triclinic Au2FeCoF12 [P-1, #2]; GW (G0W0 from HSE06); calculated E_g 4.70 eV
Ba5LaO6 [C2/m], neutral He interstitial, 36-atom cell; r2SCAN+D3(BJ); average DOS within approximately ±0.4 eV of the Fermi level 0.192 states/eV per atom
monoclinic Ti2Se3 [P2_1/m, #11], (010)-oriented surface, 5.3 Å thick layer; DFT-LDA; vacuum work function 5.06 eV
tetragonal NbNi4P2 [P4_2/mnm, #136], (001)-oriented surface, 3.5 Å thick layer; DFT (PBEsol); vacuum work function 4.80 eV
cubic PtCu2Al [F-43m, #216]; WC; average DOS within approximately ±0.2 eV of the Fermi level 0.313 states/eV per atom; mean carrier speed at the Fermi energy 10.30 10⁵ m/s
trigonal Ti8Al2CN5 [P-3m1, #164]; PBEsol+DMFT; largest local d moment surviving at long times in the paramagnet 0.076 μ_B; instantaneous d-shell moment (maximum over sites) 1.540 μ_B
orthorhombic TiHf2NbO8 [Pmm2, #25], substitutional erbium on the hafnium site (site 2 of 2), 1-in-4 replacement; MACE-MPA-0 (machine-learned potential); ΔE_sub -0.32 eV
monoclinic GeSiC [Cm, #8], neutral vacancy on the silicon sublattice (next to 1 C), periodic cell with 36 atoms; r2SCAN meta-GGA; largest atomic shift in the host crystal 0.388 Å
Nb6Cu7 [R-3m], (10-11) surface, 8.4 Å film; HSE06 hybrid DFT; calculated E_g 0.00 eV
Zn4Te3S [P-43m]; optB88-vdW; atomic volume 27.3 Å^3/atom
LaNiGa3 [I4mm], Ba substituting for La, 1 in 5; BEEF-vdW; average DOS within approximately ±0.4 eV of the Fermi level 0.549 states/eV per atom
trigonal CsPdO6I [P312, #149], (11-20)-oriented surface, 7.7 Å thick layer; HSE06 hybrid DFT; ionization potential (IP) 7.11 eV
trigonal LaZrSbO6 [P312, #149]; EV93; calculated E_g 3.82 eV
hexagonal tantalum diboride, substitutional cerium on the tantalum site, doped with 12.5% cerium; r2SCAN meta-GGA; average DOS within approximately ±0.4 eV of the Fermi level 0.352 states/eV per atom
orthorhombic ZnMg3S4 [Fmm2, #42]; r2SCAN meta-GGA; electron band mass 0.26 m0
Pd12InSb3 [P4/mmm], Sn substituting for Sb (site 1 of 2), 1 in 6; rev-vdW-DF2; average DOS within approximately ±0.4 eV of the Fermi level 0.410 states/eV per atom
Y9ZnGa2 [Cmmm]; r2SCAN meta-GGA; E_f -0.28 eV per atom
orthorhombic Sn3SiO8 [Immm, #71]; DFT (PBEsol); atomic volume 11.1 Å^3/atom
tetragonal NiCu2Al3 [P4/mmm, #123]; DFT (PBEsol); E_f -0.37 eV per atom
cubic Fr2AgF6 [Fm-3m, #225], substitutional copper on the silver site, 1-in-4 replacement; r2SCAN meta-GGA; unit-cell edge length a 9.235 Å; avg. dopant–NN distance (6 neighbors) 1.864 Å; ΔV/V (per-atom volumes) -0.098 %
Ga-III [I4/mmm], (110) surface, 9.9 Å film; HSE06 hybrid DFT; vacuum work function 4.27 eV; vs experiment: Ga (Cmce): work function 4.32 eV (polycrystal, photoelectric effect)
Nb2RhCo [P4/mmm], (110) surface, 7.9 Å film; DFT-LDA; vacuum work function 4.47 eV
tetragonal GaAl4As2Sb3 [I-4m2, #119], substitutional cadmium on the gallium site, 1-in-5 replacement; r2SCAN meta-GGA; ΔE_sub 0.78 eV
In3Ga3PAs5 [Cm], Al substituting for Ga (site 2 of 3), 1 in 9; r2SCAN meta-GGA; ΔE_sub -0.39 eV
orthorhombic Pt3Cu2In [Cmmm, #65], (010)-oriented surface, 6.0 Å thick layer; BEEF-vdW; vacuum work function 5.05 eV
Rh2In3, (0001) film, approx. thickness 11 Å, Cd instead of the outermost In; SCAN+rVV10; average DOS within approximately ±0.2 eV of the Fermi level 0.533 states/eV per atom
orthorhombic IrCo [Pnma, #62], (100)-oriented surface, 9.1 Å thick layer; r2SCAN meta-GGA; average DOS within approximately ±0.2 eV of the Fermi level 1.190 states/eV per atom; spin polarisation near the Fermi level 6.17 %; maximum spin magnetic moment on a single atom 2.073 μ_B
orthorhombic PbCdSn2S4 [Imma, #74]; PET-OMat-S (machine-learned potential); atomic volume 24.5 Å^3/atom
rhombohedral HgZn5S4Te2 [R3, #146], substitutional antimony on the sulfur site (site 1 of 2), 1-in-8 replacement; HSE06 hybrid DFT; calculated largest energy gap near the Fermi level 0.980 eV; calculated highest occupied to lowest unoccupied eigenvalue gap 0.000 eV
rhombohedral Y3Zn2Al7 [R-3m, #166], neutral aluminum-on-zinc antisite defect, 48-atom supercell, referenced to the pure elements; HSE06 hybrid DFT (remark: doubtful: it includes the strain energy of another functional's geometry); energy of formation 0.43 eV
tetragonal Ca4RhPd3 [P4/mmm, #123], neutral vacancy on the calcium sublattice, periodic cell with 32 atoms; DFT (PBEsol); average DOS within approximately ±0.4 eV of the Fermi level 0.417 states/eV per atom
CaPtCuGa2 [P4/nmm], (100) surface, 4.3 Å film; HSE06 hybrid DFT; vacuum work function 3.20 eV